Computed values

| Formula | Symmetry | Case | Functional | Remark | Result |
|---|---|---|---|---|---|
| reaction Ti(C2H4)CpCl2* → TiCpCl2* + C2H4* on Al-terminated γ-TiAl(110) | - | - | harmonic transition-state theory on RPBE//rev-vdW-DF2 | - | log10 of the forward rate constant in s⁻¹ (200 °C) 10.4; log10 of the forward rate constant in s⁻¹ (300 °C) 10.9; log10 of the forward rate constant in s⁻¹ (400 °C) 11.3 |
| fluorinated α-Al2O3(0001), θ(F) = 10.2 nm⁻² | - | ligand transfer F* + Si(CH3)4 → CH3* + SiF(CH3)3, which hands CH3 to a top Al atom (originally bonded to 2 O and 2 F), periodic surface cell, 1.37 nm² in area | rev-vdW-DF2//r2SCAN+rVV10 | r2SCAN+rVV10 missed its lab check on barriers; a higher saddle may lie on the way; the starting site has a lower form | activation barrier (from the adsorbed state) 1.00 eV; transition-state energy (relative to the separated reactants) 0.78 eV; reverse barrier (from the adsorbed products) 1.35 eV; overall barrier (largest rise from any state to a later one, desorption included) 1.00 eV |
| bare InAs(110) surface | - | reaction Mg (adatom) + In (top layer) → Mg (top layer) + In (adatom) (an adatom's exchange into the top layer), slab model with a 1.57 nm² lateral cell | transition-state theory on HSE06-D3(BJ)//r2SCAN+rVV10 | not checked against measurements | log10 of the rate constant of crossing the barrier in s⁻¹ (400 °C) 5.3; log10 of the rate constant of crossing the barrier in s⁻¹ (550 °C) 6.6; log10 of the rate constant of crossing the barrier in s⁻¹ (700 °C) 7.5 |
| gaseous Nb(NEt2)2 | - | name: bis(diethylamido)niobium | binary-encounter-Bethe (BEB) theory on Hartree-Fock orbitals with an ωB97M-V threshold | not checked against measurements; Hartree-Fock's electronic state may differ from DFT's | electron-impact ionization rate coefficient (Maxwellian electrons, kT = 2 eV) 2.1e-15 m³/s; electron-impact ionization rate coefficient (Maxwellian electrons, kT = 3 eV) 1e-14 m³/s; electron-impact ionization rate coefficient (Maxwellian electrons, kT = 5 eV) 5.1e-14 m³/s; electron-impact ionization rate coefficient (Maxwellian electrons, kT = 10 eV) 2.3e-13 m³/s |
| surface of dried amorphous SiO2, with exposed Si atoms under strain and 1.4 free OH per square nanometre | - | surface O atom (bonded to Si, and to C of the adsorbate; 0.2 Å below the adsorbate-free surface's top heavy atom) beside reacted MeCHO (inserted into a surface Si-O bond), adsorption density 0.69 nm⁻² | r2SCAN on r2SCAN+rVV10 geometries | one small patch, and a learned potential made the glass; the surface is metastable, as it has a lower form; other products may be lower | Bader charge of O (ground state) -1.38 e; Bader charge of O (with the core hole, counting its charge) -0.77 e |
| Mo(110) (clean surface) | - | (1-ethyl-1,4-cyclohexadiene)(ethylbenzene)ruthenium adsorbed, 1.12 nm² of surface per supercell | transition-state theory on r2SCAN+rVV10 | crowded by its periodic images; the adsorbed molecule has a nearly broken bond | Arrhenius activation energy of molecular desorption (250 °C) 4.70 eV; log10 of the prefactor of molecular desorption in s⁻¹ (250 °C) 18.5; log10 of the rate constant of molecular desorption in s⁻¹ (150 °C) -37.5; log10 of the rate constant of molecular desorption in s⁻¹ (250 °C) -26.8; log10 of the rate constant of molecular desorption in s⁻¹ (350 °C) -19.5; log10 of the rate constant of molecular desorption in s⁻¹ (450 °C) -14.3 |
| C-site Si near the boundary between SiO2 and polar-face 4H-SiC | - | C-terminated (000-1) 4H-SiC/SiO2 interface 2, site 0.4 Å from it on the 4H-SiC side, bonded to 4 Si | DFT-HSE06 | one site in one model; this method missed its lab check | vertical level above valence band of 4H-SiC (charge +1 to 0) 0.84 eV; relaxation energy after the vertical transition (charge +1 to 0) 0.46 eV; vertical level above valence band of 4H-SiC (charge 0 to +1) 0.07 eV; relaxation energy after the vertical transition (charge 0 to +1) 0.30 eV; mass-weighted displacement ΔQ between the charge states (+1/0) 1.0 amu^½ Å |
| gaseous CHClBrI | - | name: bromochloroiodomethane | binary-encounter-Bethe (BEB) theory on Hartree-Fock orbitals with an ωB97M-V threshold | not checked against measurements | total electron-impact ionization cross section at 70 eV 14.0 Å²; total electron-impact ionization cross section at 100 eV 13.1 Å²; total electron-impact ionization cross section at 200 eV 9.87 Å²; total electron-impact ionization cross section at 500 eV 5.55 Å²; total electron-impact ionization cross section at 1000 eV 3.31 Å² |
| cubic Y2O3 | Ia-3 | vacancy of Y, charge 0, spin 1/2, on the Y site with 6 O at a mean 2.28 Å, about C2 symmetry, nucleus: Y with 6 O at 2.19 to 2.61 Å, 2.61 Å from the atom with the most spin, mean of 2 alike | r2SCAN on HSE06 geometries | - | net spin on the atom (in its Voronoi cell) -0.001 electrons |
| HfO2 on SiO2 (both amorphous) | - | Hf atom (bonded to 1 H at 1.80 Å and 5 O at 2.05 to 2.31 Å; bonded to the added H; 1.0 Å into the amorphous HfO2 from the interface) at interstitial H (charge -1; 0.5 Å into the amorphous SiO2 from the interface) in a stack | DFT-HSE06 | one small model of the interface; includes a wider rearrangement of the stack | intrinsic-atomic-orbital (IAO) charge of Hf (ground state) 1.45 e |
| L21 Cu2ZrAl | - | - | RPBE | not checked against measurements | product ρλ of resistivity and mean free path (constant mean free path) 12.6 ×10⁻¹⁶ Ω m² |
| isolated neutral Ni–Ta atom pair | - | lowest-lying state found, unrestricted orbitals | scalar-relativistic r2SCAN | - | expectation value of S² (1.4 Å apart) 3.77; expectation value of S² (1.5 Å apart) 3.78; expectation value of S² (1.6 Å apart) 3.78; expectation value of S² (1.8 Å apart) 3.79; expectation value of S² (2 Å apart) 3.80 |
| H-covered diamond(100) at 15.8 H atoms/nm², starting from the clean (2×1) symmetric-dimer surface | - | periodic surface cell, 1.01 nm² in area | HSE06//r2SCAN+rVV10 | r2SCAN+rVV10 missed its lab check on level shifts; r2SCAN+rVV10's magnetism here may be an artefact | highest occupied level of the slab (relative to vacuum) -4.87 eV; lowest unoccupied level of the slab (relative to vacuum) -0.55 eV |
| PtAl | P2_13 | unsupported (110) film with a thickness of 0.69 nm, made, 12-atomic-layer slab, Al-terminated on both sides, unrelaxed spacing of 0.65 Å to the subsurface Al/Pt layer, T = 300 K, transport along [1-10] | DFT-r2SCAN | not checked against measurements | ballistic conductance per width (Fermi level shifted by -0.2 eV) 4.93 G₀/nm; ballistic conductance per width (Fermi level shifted by -0.1 eV) 4.42 G₀/nm; ballistic conductance per width (Fermi level shifted by +0.1 eV) 4.74 G₀/nm; ballistic conductance per width (Fermi level shifted by +0.2 eV) 4.54 G₀/nm |
| OH-terminated amorphous HfO2 (6.7 OH nm⁻²) | - | HfCl4 adsorbed on a full inhibitor layer of butylamine (bound by BuNH2 + OH* → C4H10N* + H2O; 4.2 per nm²), 1.19 nm² of surface per supercell | transition-state theory on r2SCAN+rVV10 | not checked against measurements; it binds more strongly between the inhibitors; one patch of a glass that a learned potential made; rates may be too high at low temperature; with estimated vibrations | Arrhenius activation energy of molecular desorption (250 °C) 0.67 eV; log10 of the prefactor of molecular desorption in s⁻¹ (250 °C) 18.6; log10 of the rate constant of molecular desorption in s⁻¹ (150 °C) 10.6; log10 of the rate constant of molecular desorption in s⁻¹ (250 °C) 12.1 |
| the reaction Ru(C2H5)Cp(CO)2* → Ru(C2H5)Cp(CO)* + CO* on Ru(0001) precovered with 7.5 H per nm² | - | 1.59 nm² cell | optB88-vdW//rev-vdW-DF2 | the same calculation in rev-vdW-DF2 missed its lab check on clean surfaces' barriers | activation barrier from the adsorbed reactant 0.00 eV; energy of the transition state relative to the gas-phase reactant -2.44 eV; energy of the transition state less that on the clean surface, both relative to the gas 0.15 eV |
| amorphous Si3N4 bearing 4.3 NH2 groups and 4.3 NH groups per square nanometer | - | Mg atom (bonded to 6 C, and to 2 N of the surface) of intact adsorbed MgCp2, adsorption density 0.86 nm⁻² | r2SCAN ΔSCF on r2SCAN+rVV10 geometries | not checked against measurements; one small patch, and a learned potential made the glass; the surface is metastable, as it has a lower form; partly dissociated, with a bond stretched by over 18% | core-level Mg 2p3/2 binding-energy shift (relative to Mg bonded to 10 C in gaseous MgCp2) -2.42 eV; initial-state part of the Mg 2p3/2 shift (relative to Mg bonded to 10 C in gaseous MgCp2) -1.35 eV; final-state (screening) part of the Mg 2p3/2 shift (relative to Mg bonded to 10 C in gaseous MgCp2) -1.07 eV |
| isolated Ru adatom at the A-type step (square microfacet) of Ag(111) | - | - | DFT-PBEsol | the same calculation in r2SCAN+rVV10 missed its lab check on barriers; the adatom is metastable, as it's lower once it enters or rearranges the surface | hopping barrier on the upper terrace 0.065 eV; hopping barrier along the step's foot 0.536 eV; barrier for descending the step by a hop, from its upper edge 0.795 eV; Ehrlich-Schwoebel barrier by a hop (descent saddle less terrace saddle) 0.765 eV; barrier for descending the step by exchange, from its upper edge 0.036 eV; Ehrlich-Schwoebel barrier by exchange (descent saddle less terrace saddle) 0.006 eV |
| structurally distorted (100)-oriented cubic TaN with a bare surface | - | F atom (bonded to Ta of the surface; one of 2 alike) of reacted octafluorocyclobutane (split into C4F6 (on Ta) and 2 × F (on Ta)), adsorption density 0.65 nm⁻² | r2SCAN ΔSCF on r2SCAN+rVV10 geometries | its lab check passed, but had no case like this; the thin slab distorts; the surface is metastable, as it has a lower form; the slab is probably too thin, so it may be 0.4 eV off; other products may be lower | core-level F 1s binding energy (from the Fermi level, calibrated to one measured line) 684.40 eV |
| single hafnium adatom on suspended monolayer TiS2 (1T polytype) without defects | - | relaxed adsorption geometry | r2SCAN+rVV10 | this method missed its lab check | distance from the sheet's mid-plane 2.45 Å |
| SiH2 on (110)-oriented tetragonal MoSi2 with a mixed Mo/Si terminating layer | - | - | optB88-vdW//rev-vdW-DF2 | the same calculation in rev-vdW-DF2 missed its lab check | formation energy (against SiH4(g) and H2(g)) -0.92 eV |
| an extra In atom in amorphous silicon oxycarbide with 9% C and no H | - | charge 0, mean over cells' lowest sites | r2SCAN+rVV10 on r2SCAN geometries | not checked against measurements; the glass is a bond-switching model; charge or spin leaves the guest in some cells | solution energy (against bulk In) 1.48 eV; solution energy (against a free In atom) -1.16 eV |
| hydroxylated monoclinic ZrO2(-111) facet bearing 4.5 bridging OH groups per square nanometer | - | butylphosphonic acid adsorbed, 1.33 nm² of surface per supercell | optB88-vdW//r2SCAN+rVV10 | not checked against measurements; includes a rearrangement of the surface | molecular adsorption energy (negative if bound) -2.44 eV |
| amorphous InGaZnO_x (In/Ga/Zn molar ratio 1/1/4) | - | O atom (neighbours Zn at 1.84 Å (which has 4 O), Zn at 1.97 Å (4 O), In at 2.05 Å (5 O)), quenched structure 3, no defects, broadening of 1 eV, energy axis shifted so the ZnO peak matches experiment | r2SCAN with half a core hole | such values missed their lab check; a learned potential made the glass | onset of the O K-edge absorption (where the cross-section reaches 0.25 Mb) 531.08 eV; centroid of the O K-edge absorption (over 528 to 548 eV) 538.77 eV; peak energy of the O K-edge absorption (1st of 3 peaks) 536.3 eV; peak energy of the O K-edge absorption (2nd of 3 peaks) 539.2 eV; peak energy of the O K-edge absorption (3rd of 3 peaks) 544.6 eV |
| amorphous form of InGaZnO4 | - | In atom (bonded to 5 O; to 6 O without the defect; 2.43 Å from the defect) at an O vacancy holding one H (charge +1; as H on metal; the missing O was bonded to 3 In and 1 Zn; nearest metals Zn at 1.9 Å, In at 2.0 Å, In at 2.4 Å, In at 2.4 Å and Ga at 3.5 Å) | DFT-r2SCAN | such values missed their lab check, which had only other elements; a learned potential made the glass | quadrupole coupling C_Q of ¹¹⁵In -197 MHz; field-gradient asymmetry η 0.78 |
| amorphous InGaZnO_x (In/Ga/Zn molar ratio 5/1/3) | - | O atom (neighbours Ga at 1.82 Å (which has 3 O), Zn at 2.01 Å (5 O), Zn at 2.02 Å (5 O), In at 2.40 Å (6 O); 2.68 Å from the defect) at an O vacancy (charge +1; the missing O was bonded to 2 In, 1 Ga and 1 Zn; nearest metals Ga at 1.8 Å, Zn at 2.0 Å, In at 2.5 Å, In at 3.0 Å and Ga at 3.5 Å) | DFT-r2SCAN | not checked against measurements; a learned potential made the glass; this form is never the stable one in HSE06 | isotropic ¹⁷O hyperfine coupling -22.3 MHz; principal ¹⁷O hyperfine value (smallest in size) -10.7 MHz; principal ¹⁷O hyperfine value (middle in size) -11.0 MHz; principal ¹⁷O hyperfine value (largest in size) -45.3 MHz |
| adsorbate-free Si(100) reconstructed p(2×2) with buckled dimers | - | reaction SiMe3Cl → SiMe3* + Cl* (dissociative adsorption), slab model with a 1.18 nm² lateral cell | HSE06-D3(BJ)//r2SCAN+rVV10 | r2SCAN+rVV10 missed its lab check on barriers | activation barrier (from the adsorbed state) 0.34 eV; transition-state energy (relative to the separated reactants) -0.49 eV; reverse barrier 1.95 eV; overall barrier (largest rise from any state to a later one) 0.34 eV |
| dissociation of adsorbed CH3CNCH3 into adsorbed CH3CNCH2 and H on the Al/Rh-terminated RhAl(110) surface | - | - | RPBE//rev-vdW-DF2 | not checked against measurements | reaction energy (each species adsorbed separately) 0.89 eV |
| amorphous InGaZnO_x (In/Ga/Zn molar ratio 2/1/1) | - | O atom (bonded to 3 In and 1 Ga; 3.41 Å from the defect) at an O vacancy (charge +2; the missing O was bonded to 3 In and 1 Zn; nearest metals In at 2.2 Å, In at 2.2 Å, In at 2.4 Å, Zn at 2.9 Å and In at 3.6 Å) | LAK on r2SCAN geometries | such values missed their lab check; a learned potential made the glass; includes a lasting rearrangement of the glass | quadrupole coupling C_Q of ¹⁷O -2.50 MHz |
| single Br_Si defect 0.4 Å beneath the Si-terminated TaSi2(10-12) surface | - | Br displaced from the lattice site after relaxation | RPBE on rescaled rev-vdW-DF2 geometries | the same calculation in rev-vdW-DF2 missed its lab check on pure metals | substitution energy (Br taken from gaseous HBr minus ½ H2, Si returned to solid Si) -0.72 eV; segregation energy (from the like site 4.2 Å deep, negative if this site is favored) -4.76 eV |
| W(110) (clean surface) | - | reaction [C4H10N]* + Hf(NMe2)4 → NMe2* + [C4H10N]Hf(NMe2)3 (Hf(NMe2)4 = tetrakis(dimethylamido)hafnium) at a full inhibitor layer of butylamine (bound by BuNH2 → C4H10N* + ½ H2; 6.1 per nm²), in-plane cell area 1.48 nm², pressure of the gas 10 Pa | transition-state theory on r2SCAN+rVV10 | not checked against measurements; an inhibitor lifts off the surface, over an unknown barrier; from a constrained structure, not a true saddle; with estimated vibrations | log10 of the prefactor of the reaction from the adsorbed state in s⁻¹ (250 °C) 8.5; log10 of the rate constant of the reaction from the adsorbed state in s⁻¹ (250 °C) -62.8 |
| diffusion of the interstitial C along the Σ3 (112)[1-10] symmetric tilt grain boundary in CsCl-type NiAl | - | - | DFT-PBEsol | not checked against measurements | migration barrier (along [1-10]) 1.27 eV; migration barrier (along [11-1]) 1.43 eV; migration barrier in the easiest direction minus the bulk's 0.85 eV; migration barrier in the easiest direction minus the bulk's, plus the segregation energy -0.31 eV |